{"compound": "a-InGaZnO4 (low density, 5.53 g/cc)", "system": "O atom (neighbours Ga at 1.80 Å (which has 4 O), Zn at 1.95 Å (4 O), In at 2.08 Å (3 O); 1.72 Å from the defect) at an O vacancy (charge 0; the missing O was bonded to 3 In and 1 Ga; nearest metals In at 2.2 Å, Ga at 2.2 Å, In at 2.4 Å, In at 2.8 Å and In at 3.0 Å)", "method": "HSE06 on r2SCAN geometries", "remark": "such values missed their lab check; a learned potential made the glass", "quadrupole coupling C_Q of ¹⁷O [MHz]": 4.30, "field-gradient asymmetry η": 0.57}